First-principles data

When Pt2Ge3 (P-3m1, no. 164) is calculated with SevenNet-0 (machine-learned potential) (remark: without LO-TO splitting), the highest zone-center phonon frequency is 160 cm-1.